Ba4SrGa5Sn (space group P-6m2, #187)
functional: r2SCAN
400–700 nm absorption cross section per volume of a sphere in water in the small-particle limit: 15 μm²/μm³
700–1350 nm absorption cross section per volume of a sphere in water in the small-particle limit: 4.3 μm²/μm³

Mg2NbIr2 (space group Cmmm, #65)
functional: r2SCAN
400–700 nm absorption cross section per volume of a sphere in water in the small-particle limit: 13 μm²/μm³
700–1350 nm absorption cross section per volume of a sphere in water in the small-particle limit: 5.0 μm²/μm³

IrGa3 (space group Imm2, #44)
functional: r2SCAN
400–700 nm absorption cross section per volume of a sphere in water in the small-particle limit: 7.1 μm²/μm³
700–1350 nm absorption cross section per volume of a sphere in water in the small-particle limit: 1.7 μm²/μm³

Ca3Pt4Ga2 (space group C2/m, #12)
functional: r2SCAN
400–700 nm absorption cross section per volume of a sphere in water in the small-particle limit: 23 μm²/μm³
700–1350 nm absorption cross section per volume of a sphere in water in the small-particle limit: 6.2 μm²/μm³

CaNiCu (space group Cm)
functional: r2SCAN
400–700 nm absorption cross section per volume of a sphere in water in the small-particle limit: 19 μm²/μm³
700–1350 nm absorption cross section per volume of a sphere in water in the small-particle limit: 6.2 μm²/μm³

Ca4MgRh (space group C2/c)
functional: r2SCAN
400–700 nm absorption cross section per volume of a sphere in water in the small-particle limit: 42 μm²/μm³
700–1350 nm absorption cross section per volume of a sphere in water in the small-particle limit: 6.0 μm²/μm³

Hf9InAl2 (space group P4/mmm, #123)
functional: r2SCAN
400–700 nm absorption cross section per volume of a sphere in water in the small-particle limit: 14 μm²/μm³
700–1350 nm absorption cross section per volume of a sphere in water in the small-particle limit: 4.2 μm²/μm³

LaSnGe2 (space group P4/mmm, #123)
functional: r2SCAN
400–700 nm absorption cross section per volume of a sphere in water in the small-particle limit: 13 μm²/μm³
700–1350 nm absorption cross section per volume of a sphere in water in the small-particle limit: 2.8 μm²/μm³

Mg (magnesium) (space group P63/mmc, #194)
functional: r2SCAN
400–700 nm absorption cross section per volume of a sphere in water in the small-particle limit: 3.9 μm²/μm³
700–1350 nm absorption cross section per volume of a sphere in water in the small-particle limit: 0.80 μm²/μm³

Pd2PtZn (space group P4/mmm, #123)
functional: r2SCAN
400–700 nm absorption cross section per volume of a sphere in water in the small-particle limit: 19 μm²/μm³
700–1350 nm absorption cross section per volume of a sphere in water in the small-particle limit: 4.3 μm²/μm³

Mn4ZnC2P (space group P-6m2, #187)
functional: r2SCAN
400–700 nm absorption cross section per volume of a sphere in water in the small-particle limit: 12 μm²/μm³
700–1350 nm absorption cross section per volume of a sphere in water in the small-particle limit: 3.1 μm²/μm³

ScTiGe4 (space group Amm2, #38)
functional: r2SCAN
400–700 nm absorption cross section per volume of a sphere in water in the small-particle limit: 11 μm²/μm³
700–1350 nm absorption cross section per volume of a sphere in water in the small-particle limit: 4.0 μm²/μm³

Ti4CrCo3 (space group P4/mmm, #123)
functional: r2SCAN
400–700 nm absorption cross section per volume of a sphere in water in the small-particle limit: 7.7 μm²/μm³
700–1350 nm absorption cross section per volume of a sphere in water in the small-particle limit: 5.5 μm²/μm³

ordered Zr4.5Ti0.5In (space group P4/mmm, #123)
functional: r2SCAN
400–700 nm absorption cross section per volume of a sphere in water in the small-particle limit: 15 μm²/μm³
700–1350 nm absorption cross section per volume of a sphere in water in the small-particle limit: 4.1 μm²/μm³

Pd6PtAu5 (space group Immm)
functional: r2SCAN
400–700 nm absorption cross section per volume of a sphere in water in the small-particle limit: 19 μm²/μm³
700–1350 nm absorption cross section per volume of a sphere in water in the small-particle limit: 4.1 μm²/μm³

La3Ru2Sn7 (space group Cmmm, #65)
functional: r2SCAN
400–700 nm absorption cross section per volume of a sphere in water in the small-particle limit: 15 μm²/μm³
700–1350 nm absorption cross section per volume of a sphere in water in the small-particle limit: 6.3 μm²/μm³